DFT results

When tetragonal Pb₂ZrSnO₆ in P4/mmm, no. 123 is calculated with DFT (r2SCAN), the volume is 14 Å³ per atom.